1. NiPtGe₂ (#31), (100) facet, 7.3 Å thick layer: PBE surface energy γ 1.2 J/m²
2. GaMnNi₂ (#139), (100) facet, 3.7 Å thick layer: r²SCAN (remark: doubtful: it includes the strain energy of another functional's geometry) surface energy γ 1.8 J/m²
3. Ag₃Ni (#221), (111) facet, 4.6 Å thick layer: PET-OMat-S (machine-learned potential) surface energy γ 0.9 J/m²
4. fluorite-type SrF₂, (111) facet, 6.6 Å thick layer: r²SCAN surface energy γ 0.4 J/m² [lab value: surface energy 0.43 J/m² (single crystal, (111) face, cleavage)]
5. cubic InP (#216), (110) facet, 14.5 Å thick layer: PBEsol surface energy γ 0.7 J/m² [lab value: surface energy 0.86 J/m² ((110) face, fracture surface energy)]
6. ordered InSe₀.₅S₀.₅ (#31), (100) facet, 6.1 Å thick layer: PET-OMat-S+D3(BJ) (machine-learned potential) surface energy γ 0.7 J/m²
7. HfSiO₄ (#141), (110) facet, 4.7 Å thick layer: SevenNet-0+D3(BJ) (machine-learned potential) surface energy γ 1.5 J/m²
8. NiAs-type CrTe, (112̄0) facet, 8.1 Å thick layer: LDA (remark: doubtful: it includes the strain energy of another functional's geometry) surface energy γ 0.8 J/m²